the gas-phase ligand exchange Ti(CH3)Cl3 + Si2H6 → TiH(CH3)Cl2 + SiH3SiH2Cl; PW6B95-D3(BJ)//ωB97X-D3(BJ) (remark: not checked against measurements; the saddle lies below the separated products); singlet TS enthalpy relative to isolated reactants (T = 298 K) 107.1 kJ mol⁻¹